La11V4O26 in P-1 was studied in HSE06, where its effective density of valence states at 300 K equals 3.6e+20 per cm³. Nb2FeRuSb2 in Pm was studied in r2SCAN, where its elastic constant (C11) equals 280 GPa, its elastic constant (C12) equals 126 GPa, its elastic constant (C13) equals 133 GPa, its elastic constant (C22) equals 277 GPa, its elastic constant (C23) equals 132 GPa and its elastic constant (C33) equals 275 GPa. CdAs2O6 in P-31m was studied in r2SCAN shifted to the HSE06 gap, where its refractive index at 589 nm (across c) equals 1.94 and its refractive index at 589 nm (along c) equals 1.89. Within r2SCAN, YMnInS3 in Pnma is found to have an electron density of states mass of 1.0 m_e, an effective density of conduction states at 300 K of 2.6e+19 per cm³, a distance to the next conduction band of its spin of 0.05 eV, a hole mass of 2.4 m_e, a hole density of states mass of 5.1 m_e and an effective density of valence states at 300 K of 2.9e+20 per cm³. Within r2SCAN+rVV10, Ba2GaSnS5 in Cmc21 is found to have a volume of 25.6 Å³ per atom. Within r2SCAN+rVV10, BiSbP in P-1 is found to have a quadrupole coupling size (Sb) of 126 MHz, a highest NQR line (Sb) of 34.2 MHz, a field gradient Vzz (P) of -3.81 ×10²¹ V/m² and a field gradient's asymmetry (P) of 0.45. SiSeS in P21/c was studied in r2SCAN + spin-orbit coupling, where its r2SCAN gap with the coupling equals 3.10 eV. K3Sc2USe6 in C2/m was studied in HSE06, where its calculated band gap equals 1.12 eV.